Calculated properties

## Zr2Hf4C5N (C2)
GGA-PBE results
density: 10.65 g cm⁻³
mean nearest-neighbour distance: 2.318 Å
lattice constant a: 5.701 Å
b: 9.873 Å
lattice parameter c: 5.701 Å
conventional-cell β: 109.5 deg

## Sc3PO7 (R3m), substitutional F impurity at the O site (4-fold site), 14.3% F-doped
GGA-PBEsol results
total spin moment per cell: 1 μB
largest local magnetic moment (spin contribution): 0.149 μB

## YSc2InN4 (I-4m2), substitutional Zr impurity at the Y site, sublattice concentration 1/4
vdW-DF-cx results
remark: doubtful: it includes the strain energy of another functional's geometry
substitution energy: -0.27 eV

## TlTaS3 (Pnma), (010) surface, 7.1 Å thick
GGA-PBEsol results
remark: doubtful: it includes the strain energy of another functional's geometry
surface formation energy: 0.30 J m-2

## HfZrTaSe6, neutral vacancy on the Se sublattice (next to 2 Ta and 1 Zr) in a sheet, supercell of 27 atoms
GGA-PBEsol results
height difference Δz between the highest and lowest atoms: 3.429 Å
average outward breathing displacement of the defect's nearest neighbours: 0.398 Å
greatest distance moved by any host atom: 0.490 Å

## TaSi3C4 (P3m1), neutral vacancy on the Ta sublattice, 32-atom simulation cell, with respect to the elemental phases
SevenNet-l3i5 (machine-learned potential) results
energy of formation: 4.32 eV

## CsRbH2 (P4/mmm)
GGA-PBEsol results
density: 3.192 g cm⁻³
mean nearest-neighbour distance: 3.058 Å
average distance from Cs to its 6 nearest neighbors: 3.060 Å
average distance from Rb to its 6 nearest neighbors: 3.060 Å

## PtNiGe2 (Pmn21), (100) surface, 3.7 Å thick
optB88-vdW results
remark: doubtful: it includes the strain energy of another functional's geometry
surface formation energy: 0.97 J m-2

## Al4P3As (Amm2), neutral P-on-As antisite, under -1.2% of biaxial strain in the (001) plane, 32-atom cell
GGA-PBEsol results
calculated largest gap near EF: 1.131 eV
calculated HOMO-LUMO gap: 1.131 eV

## ordered Hf0.5Zr0.5GeO4 (I-4), substitutional Al impurity at the Ge site (site 2 of 2), sublattice concentration 1/4
GGA-PBE results
remark: doubtful: it includes the strain energy of another functional's geometry
substitution energy: -1.79 eV

## Ba2IrO4 (I4/mmm), neutral vacancy on the O sublattice (next to 2 Ir), supercell of 35 atoms
GGA-PBE results
density of states within about 0.4 eV of the Fermi energy: 0.536 states/eV per atom

## Al2GaNP2 (P3m1), (11-20) surface, 5.5 Å thick
GGA-PBEsol results
surface formation energy: 0.82 J m-2

## InPb (C2/m), (010) surface, 3.4 Å thick
GGA-PBEsol results
mean nearest-neighbour distance: 3.149 Å
film thickness measured between the outermost atomic centers: 1.400 Å
minimum interatomic distance: 3.142 Å

## OsSi (R3), neutral Si-on-Os antisite (13-fold site), under +1% of biaxial strain in the (111) plane, 32-atom cell
GGA-PBE results
remark: doubtful: the moment doesn't fit the electron count, so bands are partly filled on this k-mesh
total spin moment per cell: 0.604 μB
largest local magnetic moment (spin contribution): 0.045 μB

## Ir4Pd (C2/m), (100) surface, 4.0 Å film
PET-OMat-S (machine-learned potential) results
surface formation energy: 2.47 J m-2

## ordered Zr0.5Ti0.5Si2 (P21/m)
GGA-PBE results
lattice constant a: 7.241 Å
b: 3.628 Å
lattice parameter c: 7.350 Å
density: 4.462 g cm⁻³
mean nearest-neighbour distance: 2.538 Å
conventional-cell β: 104.3 deg